DFT results

formula, system, method, remark, result
AlCl3 on bare t-W2N(001) (β-Mo2N structure type), associative (non-dissociative) adsorption at 0.68 nm⁻², r2SCAN+rVV10, "the surface is metastable, as it has a lower form; at best metastable, as a reacted form is lower in r2SCAN+rVV10", net QTAIM charge of the adsorbate -0.33 e; work function shift upon adsorption 0.36 eV
the aqueous cleavage of the Si-C bond of Si(OSiH3)2(OH)-CH3 (a cluster model of a low-k organosilicate) by HF2⁻, "3 further explicit waters, etchant at 1 mol/L, associative path", LC-ωPBE-D3(BJ)/SMD//B3LYP-D4, this method missed its lab check, "Gibbs free energy of association of the separated reactants into the reactant complex at 25 °C 27.6 kJ/mol; Gibbs free energy difference ΔG at 25 °C of transition state 1 (Si-F formation accompanied by H transfer) with respect to the sum of the isolated reactants 87.3 kJ/mol; Gibbs energy of the addition intermediate at 25 °C measured from the isolated reactants 59.2 kJ/mol; Gibbs energy at 25 °C of the second transition state, where the Si–C bond is cleaved and hydrogen is transferred, referenced to infinitely separated reactants 166.0 kJ/mol; Gibbs free energy change from the separated reactants to the product complex at 25 °C -68.4 kJ/mol"
the gas-phase reaction ZnHEt → ZnH2 + C2H4, -, PBE0-D3(BJ), not checked against measurements, enthalpy change of the reaction at 298 K 117.3 kJ/mol; entropy change of the reaction at 298 K and 1 bar 122 J/(mol K)
"initially bare Si(100), with buckled dimers (p(2×2)), then modified (added F: 1.7 per nm²)", "recoil ejection of F from the surface, kick along the outward normal to the F atom, which has 1 F-Si bond to the surface and is outermost, 1.18 nm² cell at 0 K, one trajectory after a recoil of 6.785 eV", r2SCAN molecular dynamics, -, ΔPE at 6.78 fs 1.57 eV; ΔPE at 14.93 fs 3.22 eV; ΔPE at 23.28 fs 4.23 eV; ΔPE at 35.69 fs 5.06 eV; ΔPE at 50.7 fs 5.51 eV; ΔPE at 67.66 fs 5.61 eV
amorphous In-Ga-Zn-O (In:Ga:Zn = 1:1:2), "Zn atom (bonded to 4 O; 3.39 Å from the defect) at an O vacancy holding one H (charge +1; as H on metal; the missing O was bonded to 1 In, 1 Ga and 2 Zn; nearest metals Zn at 1.6 Å, In at 2.0 Å, Ga at 2.5 Å, Zn at 3.1 Å and Zn at 3.3 Å)", LAK on r2SCAN geometries, such values missed their lab check; a learned potential made the glass; includes a lasting rearrangement of the glass, zinc-67 quadrupolar coupling C_Q 25.7 MHz
electron-attachment-induced cleavage of vapor-phase GeF(OH)3 into neutral Ge(OH)3 and the atomic fluorine anion, -, PBE0-D3(BJ)//ωB97X-D3(BJ), not checked against measurements, thermochemical threshold E_th(0 K) 2.07 eV
aqueous cleavage of the Ga-N bond of [Ga(OH)3-NH2]⁻ (a cluster model of GaN in an alkali) by F⁻, "3 added explicit waters, c(etchant) = 1 mol/L, via initial addition of the new group to the metal", LC-ωPBE-D3(BJ)/SMD//B3LYP-D4, this method missed its lab check; continuum solvation is poor at so high a charge; includes the metal's uptake of water; the metal may hold too few waters, "Gibbs free energy of association of the separated reactants into the reactant complex at 25 °C 15.3 kJ/mol; activation free energy from the separated reactants to the first transition state (Ga–F bond formation) at 25 °C 50.1 kJ/mol; free energy at 25 °C of the intermediate with the bond unbroken and a new non-aqua ligand on the metal centre, relative to the isolated reactants 34.3 kJ/mol; relative free energy of TS2 at 25 °C (Ga-N cleavage, separated reactants taken as zero) 44.6 kJ/mol; Gibbs free energy change from the separated reactants to the product complex at 25 °C 24.3 kJ/mol"
N at the Σ13 symmetric tilt grain boundary of hcp Ru with boundary plane (31-40) and tilt axis [0001], one impurity atom per 0.83 nm², DFT-r2SCAN, not checked against measurements; the host has moments that may be an artifact, E(solute at its most stable site on either fracture surface) − E(solute on an interstitial site in bulk Ru) -2.70 eV
"O-covered TiN(111) (1 ML O in the sites the next N layer would occupy), 1/3 of the O carrying H", "HfCl4 adsorbed on a full inhibitor layer of trimethoxy(propyl)silane (bound by Si(nPr)(OMe)3 + H* → SiC5H13O2* + CH4O; 1.8 per nm²), less one molecule per cell,, 10 Pa gas pressure, 1.62 nm² cell", transition-state theory on r2SCAN+rVV10, not checked against measurements; with estimated vibrations, "log10 of the equilibrium fractional coverage of the molecular (non-dissociated) precursor state at 250 °C, ignoring its reactions 0.0"
amorphous In-Ga-Zn-O (In:Ga:Zn = 5:1:3), "Zn atom (bonded to 5 O at 1.93 to 2.35 Å), undefected host, quenched structure no. 1", HSE06 on r2SCAN geometries, such values missed their lab check; a learned potential made the glass, zinc-67 quadrupolar coupling C_Q -28.2 MHz
reaction WOCl4* + SiH3* → WOCl3* + SiH3Cl* on the Si-terminated tetragonal WSi2(112) surface, -, harmonic transition-state theory on rev-vdW-DF2, this method missed its lab check on barriers; further bonds break past the saddle, "log10 of the site-normalized forward rate constant in s⁻¹ at unit coverages, 200 °C -0.1; log10 of the site-normalized forward rate constant in s⁻¹ at unit coverages, 300 °C 2.0; log10 of the site-normalized forward rate constant in s⁻¹ at unit coverages, 400 °C 3.4"
(0001) face of beta-Si3N4 carrying 6.0 NH2 sites and 6.0 NH sites per nm², "band of the symmetric C-H stretch of CH3 bonded to C (mixed with the antisymmetric C-H stretch of CH3 bonded to O; 2 modes per cell) at the reacting site after the step N-H* + Hf(MeCp)2Me(OMe) → N-Hf(MeCp)2(OMe)* + CH4, cell area 1.5 nm²", r2SCAN+rVV10, such values missed their lab check in r2SCAN+rVV10; the product may have lower forms, "intensity-weighted centroid of the harmonic frequencies 3012 1/cm; anharmonic frequency (Morse estimate) 2882 1/cm; harmonic freq. (deuterated, H → D) 2167 1/cm"
CH2CH2I(a) → C2H4(a) + I(a) on the Ni(111) facet, -, harmonic transition-state theory on RPBE//rev-vdW-DF2, the saddle is mainly another motion than the bond's breaking, "lg(k_fwd/s⁻¹) at 200 °C 10.0; lg(k_fwd/s⁻¹) at 300 °C 10.4; lg(k_fwd/s⁻¹) at 400 °C 10.7; log10 of the reverse rate coefficient in s⁻¹ per surface site at 300 °C, for unit coverages of the reacting species -5.3"
SiFI adsorbed on Ni/Si-terminated NiSi(010) (axes b < a < c), -, optB88-vdW//rev-vdW-DF2, "the same calculation in rev-vdW-DF2 missed its lab check; some starts fell apart, so it may be short-lived", "formation energy ΔE_f with respect to gaseous HF, SiH4, HI and H2 -3.33 eV"
"GaAs (001) (beta2(2x4) reconstruction, otherwise clean)", "reaction PH3(g) + CH3* → PH2* + CH4(g) (exchange with a surface group; the molecule's H atom bonds to the surface group's C atom, and the rest of the molecule stays on the surface) at a surface Ga atom at the trench's edge, neighbouring As site occupied by H, cell area 2.55 nm²", transition-state theory on ωB97M-V//r2SCAN+rVV10, not checked against measurements, "decadic logarithm of the rate per available site in 1/s, from the gas phase over the barrier, at 1 Torr and 400 °C -5.9; decadic logarithm of the rate per available site in 1/s, from the gas phase over the barrier, at 1 Torr and 550 °C -4.4; decadic logarithm of the rate per available site in 1/s, from the gas phase over the barrier, at 1 Torr and 700 °C -3.3; log₁₀ of the first-order rate constant for reaction from the adsorbed state, in s⁻¹, at 400 °C -1.0; log₁₀ of the first-order rate constant for reaction from the adsorbed state, in s⁻¹, at 550 °C 1.4; log₁₀ of the first-order rate constant for reaction from the adsorbed state, in s⁻¹, at 700 °C 3.0"
polar orthorhombic (Pca21) ZrO2 with Sr on 3.12% of the cation sites and compensating vacancies on 1.56% of the O sites, "clamped to the polar phase's (001) plane at -2% biaxial strain, in its own lowest orientation, one quasi-random Zr31SrO63 cell", DFT (LDA), not checked against measurements, calculated bandgap energy (counting any defect levels) 3.5 eV